Crystal	Space group	Case	Theory	Remark	Result
(001)-oriented AuPd3Cr surface	#15	4.5 Å film	DFT (PBEsol)	not the ground state	theoretical band gap 0.00 eV
CdZn4S2Se3	R3m	(11-20) surface, 7.9 Å film	DFT (r2SCAN)	-	valence band maximum below the vacuum level 6.11 eV
SnCdNaKS4	#82	-	DFT (PBEsol)	-	theoretical direct gap Eg,dir 1.908 eV
VTa2N3	#187	F substituting for N (next to 6 Ta), 1 in 12	DFT (r2SCAN)	-	substitutional energy 2.63 eV
(001)-oriented Sn4AuRb3 surface	#59	13.1 Å film	DFT (PBEsol)	-	conduction band minimum below the vacuum level 2.95 eV
ordered Mg0.2Cd0.4Hg0.4Se	#119	-	DFT (PBEsol)	-	E_f -0.54 eV per atom
(10-10)-oriented Ni3PdSc4 surface	#166	3.9 Å film	DFT (LDA)	doubtful: it includes the strain energy of another functional's geometry	E_surf 1.89 J m-2
Cd2MgSSe2	#36	-	MACE-MPA-0 (machine-learned potential)	-	E_f -0.87 eV per atom
MnZrSrBaO6	#216	-	WC	not the ground state	theoretical band gap 1.31 eV
Nb4TaHfB8	#12	-	SCAN	doubtful: it includes the strain energy of another functional's geometry	E_f -0.83 eV per atom
W3SeO12	#148	-	DFT (r2SCAN)	doubtful	CBM effective mass 0.61 m_0
PbHgSr	#36	La substituting for Sr, 1 in 8	DFT (PBEsol)	-	density of states N(E) averaged over approximately EF ± 0.4 eV 0.329 states/eV per atom
Co6NbTi	#225	Hf substituting for Ti, 1 in 4	r2SCAN+SOC	-	density of states N(E) averaged over approximately EF ± 0.4 eV 0.985 states/eV per atom
MnVSe3	Pm	neutral Mn vacancy, 30-atom cell	PBEsol+DMFT	-	maximum PM-phase persistent d-shell moment 3.797 μ_B; largest instantaneous d-shell magnetic moment 3.932 μ_B
sodium zirconium chloride	#148	2D sheet, 2 layers	r2SCAN+D3(BJ)	-	energy of cleavage 0.19 J m-2
(11-20)-oriented RuTaPb2O6 surface	#148	5.6 Å film	r2SCAN+rVV10	-	valence band maximum below the vacuum level 4.23 eV
Ta2MgN4	#63	neutral Ta monovacancy, 42-atom cell, from the pure elements	DFT (PBEsol)	doubtful	formation enthalpy 11.72 eV
ordered Ta1.5Nb0.5CN	#187	neutral Nb monovacancy, 32-atom cell, from the pure elements	hybrid DFT (HSE06)	doubtful: it includes the strain energy of another functional's geometry	formation enthalpy 4.83 eV
ordered Si0.5Ge0.125Sn0.375	#25	-	optB88-vdW	-	density of states N(E) averaged over approximately EF ± 0.4 eV 0.077 states/eV per atom
delafossite copper gallium oxide	#166	Cr substituting for Cu, 25% Cr	OFR2	-	net spin magnetization integrated over the cell 4.984 μ_B; maximum atom-resolved spin moment 3.957 μ_B
Ga2PdRhSc4	#166	W substituting for Sc (next to 4 Ga, 3 Pd and 1 Rh), 1 in 16	DFT (r2SCAN)	-	density of states N(E) averaged over approximately EF ± 0.4 eV 0.561 states/eV per atom
ZrCuGa	P-6m2	neutral Cu interstitial, 36-atom cell	hybrid DFT (HSE06)	-	density of states N(E) averaged over approximately EF ± 0.4 eV 0.303 states/eV per atom
Pb2AcNaS4	#139	-	DFT (PBEsol)	-	mh* (harmonic average over directions) 0.134 m_0; G_Hill 27.58 GPa; isotropic Young's modulus in the Voigt–Reuss–Hill (VRH) scheme 70.77 GPa; second-order elastic constant C11 138.9 GPa; second-order elastic constant C12 19.17 GPa
(0001)-oriented InPt3 surface	#194	4.6 Å film	r2SCAN+rVV10	-	density of states N(E) averaged over approximately EF ± 0.2 eV 0.988 states/eV per atom
(110)-oriented Al3Au4 surface	#139	4.9 Å film	DFT (PBEsol)	-	workfunction 4.79 eV
ZnCd2S2Se	#8	neutral Cd-on-Zn antisite (site 1 of 2), 24-atom cell, from the pure elements	WC	doubtful: it includes the strain energy of another functional's geometry	formation enthalpy 0.13 eV
Al2CuRh	#225	Pb substituting for Al, 1 in 16	r2SCAN+SOC	-	substitutional energy 3.05 eV
TiTa2Ge6	C222	-	DFT (LDA)	doubtful: it includes the strain energy of another functional's geometry	E_f -0.37 eV per atom
BiSc2SbTe6	#8	-	r2SCAN+D3(BJ)	-	lattice parameter a 7.331 Å; unit-cell parameter b 4.233 Å; c-axis length 20.84 Å
BaGeAsP	#24	-	DFT (r2SCAN)	-	calculated density 4.816 g/cm3; average nearest-neighbor distance 2.598 Å; lattice parameter a 7.291 Å; unit-cell parameter b 7.391 Å; c-axis length 8.084 Å; average bond length from P to its 2 closest atoms 2.346 Å
(10-10)-oriented ZrTl2F6 surface	#164	5.3 Å film	hybrid DFT (HSE06)	-	valence band maximum below the vacuum level 8.20 eV
(110)-oriented PdY2Ge surface	#38	11.5 Å film	HSE12	-	theoretical band gap 0.00 eV